formula; symmetry; case; theory; remark; result
fluorinated (10-10)-oriented wurtzite ZnO, fluorine areal density 11.9×10¹⁴ cm⁻²; -; ligand transfer F* + SiCl3(CH3) → Cl* + SiFCl2(CH3), which hands Cl to a top Zn atom (originally bonded to 4 F and 1 O), 1.34 nm² cell; rev-vdW-DF2//r2SCAN+rVV10; "r2SCAN+rVV10 missed its lab check on barriers; the surface is metastable, as it has a lower form"; "E_a from the adsorbed state 0.60 eV; ΔE_TS (relative to the separated reactants) 0.17 eV; reverse barrier from the adsorbed products 0.93 eV; effective barrier including desorption, defined as the largest rise from any state to a later state 0.60 eV"
gaseous SiPhCl3; -; name: trichloro(phenyl)silane; binary-encounter-Bethe (BEB) theory on Hartree-Fock orbitals with an ωB97M-V threshold; not checked against measurements; "electron-impact total ionization cross section (TICS) at 10 eV 0.105 Å²; electron-impact total ionization cross section (TICS) at 12 eV 0.744 Å²; electron-impact total ionization cross section (TICS) at 15 eV 2.78 Å²; electron-impact total ionization cross section (TICS) at 20 eV 7.86 Å²; electron-impact total ionization cross section (TICS) at 30 eV 15.4 Å²; electron-impact total ionization cross section (TICS) at 50 eV 21.8 Å²"
YSi; Cmcm; Si on Y's site paired with one Y vacancy; r2SCAN; "not checked against measurements; a lower path may exist"; "pressure derivative of the migration enthalpy, ∂H_m/∂p, for hops along c 5.0 Å3; attempt frequency ν* along the c axis (Vineyard) 15 THz; magnitude of the imaginary frequency at the saddle point along c 1.5 THz"
Ti-doped Pbcn HfO2 (9.38 cat.% Ti); -; stress-free, one quasi-random Hf29Ti3O64 cell; r2SCAN+rVV10; -; cell volume normalised by the number of cation sites 35.81 Å3